Computed values

LiTi2N3 (space group Immm, No. 71) by DFT (r2SCAN) → volumetric mass density 4.31 g/cm³, decomposition energy (negative if stable) -18 meV/atom, cohesive energy 5.83 eV atom⁻¹
K2SiOTe2 (space group P2_1, No. 4) by hybrid DFT (HSE06) → calculated Eg^dir 3.30 eV
SnWO3F2 (space group P1, No. 1) by DFT (r2SCAN) → calculated Kane energy at the minimum direct band gap 1.14 eV
BaS3 (space group P-42_1m, No. 113) by r2SCAN+rVV10 → volumetric mass density 3.95 g/cm³, decomposition energy (negative if stable) -53 meV/atom, cohesive energy 4.18 eV atom⁻¹; vs expt.: density = 3.94 g/cm³ (single crystal, X-ray density, X-ray diffraction)
Ir6GeP2 (space group I4/mmm, No. 139) by DFT (r2SCAN) → volumetric mass density 16.13 g/cm³, decomposition energy (negative if stable) 56 meV/atom, cohesive energy 6.27 eV atom⁻¹, total DOS at the Fermi energy 0.46 per eV per atom
Ag4(PO4)I (space group P2_1/m, No. 11) by DFT (r2SCAN) → highest hole effective mass in any crystal direction 9.57 mₑ, VB1–VB2 splitting at the VBM 0.09 eV, minimum energy separation to the next conduction band for states near the CBM 1.48 eV, smallest energy separation to the next band among states near the valence band maximum 0.04 eV, energy of the lowest opposite-spin conduction state above the conduction band minimum 0.00 eV, energy separation between the VBM and the opposite-spin valence band edge 0.00 eV
Na3BO3 (space group Cmc2_1, No. 36) by HSE06, on the structure from r2SCAN, of the electrons alone, at long wavelengths → index of refraction calculated with HSE06 1.511, birefringence at the HSE06 level 0.063
YNiSi (space group P6_3/mmc, No. 194) by DFT (r2SCAN) → volume 18.2 A^3/atom
ScTi2N3 (space group P-3m1, No. 164) by DFT-PBEsol → bulk resistivity at room temperature 21.4 micro-ohm cm
K2UGeO6 (space group P4_2/m, No. 84) by DFT (r2SCAN) → ε∞ 3.28
AlOs(CN)5 (space group Imm2, No. 44) by r2SCAN+rVV10 → volume 19.0 A^3/atom
Pt2Al3Si (space group Pn-3m, No. 224) by r2SCAN+rVV10, from the optical spectrum → ωp,intra 6.24 eV